{"formula": "Rh2In2Sn", "sg": "P-3m1", "xc": "DFT-PBEsol", "density of states within about 0.2 eV of the Fermi level [states/eV per atom]": 0.435}
{"formula": "trigonal Zn₅CdS₄Se₂", "sg": "P3m1", "case": "sheared by +2.25% between the [112̄0] and [11̄00] axes", "xc": "WC", "energy relative to the unstrained cell [meV/atom]": 0.821, "shear stress [GPa]": 0.541}
{"formula": "tetragonal AlBAs₂", "sg": "P4̄m2", "case": "under biaxial strain of +0.5% in the (001) plane", "xc": "DFT-PBEsol", "volume [Å³/atom]": 18.2}
{"formula": "tetragonal In₂Ir₂Sr", "sg": "I4/mmm", "xc": "DFT (LDA)", "lowest optical phonon at the zone centre (negative if imaginary) [cm⁻¹]": 76.74}
{"formula": "rhombohedral Be₃Hg₂S₅", "sg": "R3m", "xc": "DFT-r2SCAN", "electron effective mass [m_e]": 0.23}
{"formula": "monoclinic tungsten(VI) oxide", "sg": "P2₁/c", "case": "uniaxially strained by -3% along [100]", "xc": "B3LYP", "remark": "doubtful", "theoretical smallest direct gap [eV]": 3.365, "energy relative to the unstrained cell [meV/atom]": 3.044, "uniaxial stress, positive in tension [GPa]": -0.666, "observed": "unstrained WO3 (P21/c): smallest direct gap 3.5 eV (direct optical gap, photoelectrochemical)"}
{"formula": "tetragonal SnHg₂CdTe₄", "sg": "I4̄", "xc": "CAM-B3LYP", "volume [Å³/atom]": 38.4}
{"formula": "orthorhombic In₃Nb₂HfTi₆", "sg": "Cmmm", "xc": "mBEEF", "density of states within about 0.4 eV of the Fermi level [states/eV per atom]": 1.120}
{"formula": "orthorhombic Mo₄WTa", "sg": "Cmmm", "case": "under biaxial strain of -3% in the (010) plane", "xc": "EAM (force field)", "volume [Å³/atom]": 15.5}
{"formula": "rhombohedral MoMgCl₆", "sg": "R3̄", "xc": "DFT-PBEsol", "volume [Å³/atom]": 22.2}
{"formula": "InGaSSe2", "sg": "Cc", "case": "-1.5% biaxial strain in the (010) plane, other dimensions held", "xc": "DFT-PBEsol", "remark": "doubtful", "mean electronic relative permittivity": 7.876, "long-wavelength refractive index (mean over directions)": 2.807}
{"formula": "orthorhombic AlGa₃P₂Sb₂", "sg": "Cmm2", "case": "uniaxially strained by +4.5% along [001]", "xc": "rVV10+SOC", "remark": "without LO-TO splitting", "highest zone-center phonon [cm-1]": 356}
{"formula": "tetragonal Rb₂SO₂F₄", "sg": "I4/mmm", "xc": "SevenNet-0 (machine-learned potential)", "bulk modulus [GPa]": 16}
{"formula": "rhombohedral SnBaK₂I₆", "sg": "R3", "case": "uniaxially strained by +1.6% along [112̄0]", "xc": "MACE-MPA-0 (machine-learned potential)", "volume [Å³/atom]": 50.7}
{"formula": "hexagonal BeNaP", "sg": "P6̄m2", "xc": "PET-OMAD-S (machine-learned potential)", "elastic constant C44 [GPa]": 16.85, "Poisson's ratio (Hill average)": 0.211, "longitudinal speed of sound in a polycrystal [km/s]": 6.996, "transverse speed of sound in a polycrystal [km/s]": 4.234, "elastic Debye temperature [K]": 540.2}
{"formula": "NiCo3", "sg": "Pm-3m", "xc": "DFT-r2SCAN", "lowest optical phonon at the zone centre (negative if imaginary) [cm⁻¹]": 188.3}
{"formula": "tetragonal Cd₄SnSe₅", "sg": "I4̄", "case": "under biaxial strain of +1% in the (001) plane", "xc": "r²SCAN+rVV10+SOC", "energy relative to the unstrained cell [meV/atom]": 0.512, "mean in-plane stress, positive in tension [GPa]": 0.269}
{"formula": "cubic dinickel phosphide (Ni₂P)", "sg": "Fm3̄m", "xc": "TPSS", "density of states within about 0.2 eV of the Fermi level [states/eV per atom]": 0.814, "mean Fermi velocity [10⁵ m/s]": 4.492}
{"formula": "rhombohedral RuFrF₆", "sg": "R3̄", "xc": "DFT-HSE06", "largest spin moment on one atom [μB]": 1.900}
{"formula": "cubic Cu₇Au", "sg": "Fm3̄m", "xc": "EAM (force field)", "bulk modulus [GPa]": 110}
{"formula": "pyrochlore Lu2V2O7", "sg": "Fd-3m", "case": "+1.2% uniaxial strain along [110]", "xc": "PBEsol+DMFT", "largest lasting moment of a d shell in the paramagnet [μB]": 0.985, "largest instantaneous moment of a d shell [μB]": 1.525}
{"formula": "In3Pt2", "sg": "C2/m", "xc": "PET-OMat-S (machine-learned potential)", "highest zone-centre vibration of the computed cell [cm⁻¹]": 169.6}
{"formula": "trigonal La₂Ag₂SiSn", "sg": "P3m1", "xc": "DFT-PBEsol", "formation energy [eV/atom]": -0.61}
{"formula": "trigonal Zn₂MgS₂Se", "sg": "P3m1", "case": "under biaxial strain of +0.5% in the (0001) plane", "xc": "DFT-PBEsol", "energy relative to the unstrained cell [meV/atom]": 0.340, "mean in-plane stress, positive in tension [GPa]": 0.621}
{"formula": "cubic Rb₂SCl₆", "sg": "Fm3̄m", "xc": "DFT-r2SCAN", "remark": "without LO-TO splitting", "highest zone-center phonon [cm-1]": 342}
{"formula": "hexagonal Al₆Sc₂Y", "sg": "P6/mmm", "xc": "DFT-HSE06", "theoretical band gap [eV]": 0.00}
{"formula": "tetragonal Al₂AsP", "sg": "P4̄m2", "xc": "DFT-r2SCAN", "theoretical band gap [eV]": 1.59}
{"formula": "tetragonal Pt₂LaSi₂", "sg": "I4/mmm", "xc": "r²SCAN+rVV10", "density of states within about 0.2 eV of the Fermi level [states/eV per atom]": 0.542}
{"formula": "hexagonal RuCaAs", "sg": "P6̄m2", "xc": "PBEsol+SOC", "density of states within about 0.2 eV of the Fermi level [states/eV per atom]": 0.880}
{"formula": "AuAlTe2", "sg": "I-42d", "xc": "DFT (LDA)", "volume [Å³/atom]": 28.7}
{"formula": "tetragonal RhFe₂Mo", "sg": "I4/mmm", "xc": "MACE-MPA-0 (machine-learned potential)", "elastic constant C44 [GPa]": 127.4, "Poisson's ratio (Hill average)": 0.309, "longitudinal speed of sound in a polycrystal [km/s]": 5.593, "transverse speed of sound in a polycrystal [km/s]": 2.940, "elastic Debye temperature [K]": 415.6}
{"formula": "orthorhombic AlTa", "sg": "Cmcm", "xc": "DFT-PBEsol", "density [g/cm³]": 10.55, "mean distance to the nearest neighbour [Å]": 2.654, "lattice constant a [Å]": 2.894, "lattice constant b [Å]": 10.44, "lattice constant c [Å]": 4.330, "mean distance from the Al site to its 2 nearest neighbours [Å]": 2.602}